Calculations on TbMoB4 (Pbam) with HSE06 yield a density of 7.85 g/cm^3 and a decomposition energy (negative if stable) of -51 meV atom⁻¹. Calculations on Ca8TaMo15O32 (C2) with r²SCAN+U yield a density of 5.76 g/cm^3 and a decomposition energy (negative if stable) of 77 meV atom⁻¹. Calculations on Ba2Ga2Ti4O13 (C2/m) with r²SCAN+U yield a density of 5.09 g/cm^3 and a decomposition energy (negative if stable) of 19 meV atom⁻¹. Calculations on rock-salt TiC (Fm-3m) (spin polarization neglected) with r²SCAN+rVV10 yield a density of 4.93 g/cm^3, an E_coh per atom of 7.33 eV/atom and a total density of states (TDOS) at E_F of 0.124 per eV per atom. When TiC (NaCl type, Fm-3m) is measured, the cohesive energy is 7.15 eV per atom. When TiC (face-centred cubic, Fm-3m) is measured, the density is 4.93 g/cm³ (298 K). With r²SCAN, we obtain for Fe3CuN (Pm-3m) a density of 7.48 g/cm^3, a decomposition energy (negative if stable) of 74 meV atom⁻¹, an E_coh per atom of 4.54 eV/atom and a total density of states (TDOS) at E_F of 0.62 per eV per atom. With r²SCAN+rVV10, we obtain for ErHgIn2 (Cmcm) a density of 10.71 g/cm^3, a decomposition energy (negative if stable) of 48 meV atom⁻¹ and a total density of states (TDOS) at E_F of 0.33 per eV per atom. With r²SCAN+rVV10, we obtain for Y3MgIn2 (P-3m1) a density of 5.49 g/cm^3, a decomposition energy (negative if stable) of 4 meV atom⁻¹, an E_coh per atom of 3.87 eV/atom and a total density of states (TDOS) at E_F of 0.52 per eV per atom. Calculations on Mg7HgCd24Te32 (Fmm2) with HSEsol yield a density of 5.49 g/cm^3 and a decomposition energy (negative if stable) of 2 meV atom⁻¹. Calculations on CsTmHgS3 (Cmcm) with r²SCAN+rVV10 yield a density of 6.04 g/cm^3 and a decomposition energy (negative if stable) of 21 meV atom⁻¹. With r²SCAN, we obtain for Ge3P4 (P-43m) a density of 3.97 g/cm^3, a decomposition energy (negative if stable) of 46 meV atom⁻¹ and an E_coh per atom of 3.57 eV/atom. With r²SCAN, we obtain for HfTaB2 (Amm2) a density of 13.18 g/cm^3, a decomposition energy (negative if stable) of 10 meV atom⁻¹, an E_coh per atom of 7.51 eV/atom and a total density of states (TDOS) at E_F of 0.30 per eV per atom. Calculations on CeScSb (I4/mmm) with r²SCAN yield a density of 6.00 g/cm^3 and an E_coh per atom of 4.50 eV/atom.